When a neutral N vacancy (Vac_{N}) in VN (vanadium(III) nitride) (P-6m2) (Δμ_N = 0 relative to the pure element) is calculated with PBEsol on rescaled r2SCAN geometries (remark: not checked against measurements), the formation enthalpy is 3.9 eV.
When a neutral Os vacancy (V_{Os}) in OsAl (Pm-3m) (Δμ_Os = 0 relative to the pure element) is calculated with DFT-r2SCAN (remark: not checked against measurements), the formation enthalpy is 1.5 eV.
When a neutral Al vacancy (V_{Al}) in RhAl (rhodium aluminide) (Pm-3m) (Δμ_Al = 0 relative to the pure element) is calculated with r2SCAN+rVV10 on rescaled r2SCAN geometries (remark: not checked against measurements), the formation enthalpy is 2.1 eV.
When a neutral Zr vacancy in ZrB2 (P6/mmm) (removed Zr referred to the pure element) is calculated with r2SCAN+rVV10 on rescaled r2SCAN geometries (remark: not checked against measurements), the formation enthalpy is 5.4 eV.
We ran PBEsol on rescaled r2SCAN geometries on a neutral N vacancy (V_{N}) in NbN (niobium(III) nitride) (P-6m2) (Δμ_N = 0 relative to the pure element) (remark: not checked against measurements) and found that its formation enthalpy is 4.7 eV.
We ran DFT-r2SCAN on a neutral C vacancy (Vac_{C}) in V2AlC (vanadium aluminium carbide) (P63/mmc) (Δμ_C = 0 relative to the pure element) (remark: not checked against measurements) and found that its formation enthalpy is 2.7 eV.
When a neutral Ti vacancy in TiSi2 (Fddd) (removed Ti referred to the pure element) is calculated with PBEsol on rescaled r2SCAN geometries (remark: not checked against measurements), the formation enthalpy is 4.2 eV.
When a neutral Cu vacancy (V_{Cu}) in CuAl2 (copper dialuminide) (I4/mcm) (Δμ_Cu = 0 relative to the pure element) is calculated with DFT-r2SCAN (remark: not checked against measurements), the formation enthalpy is 1.2 eV.
We ran RPBE on rescaled r2SCAN geometries on a neutral Zr vacancy (V_{Zr}) in ZrC (zirconium(IV) carbide) (Fm-3m) (after reconstruction, host C shifted off the ideal lattice positions, pure zirconium as the reference for the removed atom) (remark: not checked against measurements) and found that its formation enthalpy is 7.0 eV.
When a neutral N vacancy (V_{N}) in HfN (hafnium(III) nitride) (Fm-3m) (Δμ_N = 0 relative to the pure element) is calculated with PBEsol on rescaled r2SCAN geometries (remark: not checked against measurements), the formation enthalpy is 3.4 eV.
When a neutral Si vacancy (V_{Si}) in ZrSi2 (zirconium disilicide) (Cmcm) (most stable Si vacancy, Si chemical potential set to that of the pure element) is calculated with PBEsol on rescaled r2SCAN geometries (remark: not checked against measurements), the formation enthalpy is 1.3 eV.
We ran DFT-r2SCAN on a neutral Si vacancy (V_{Si}) in Mo3Si (trimolybdenum silicide) (Pm-3n) (Δμ_Si = 0 relative to the pure element) (remark: not checked against measurements) and found that its formation enthalpy is 3.7 eV.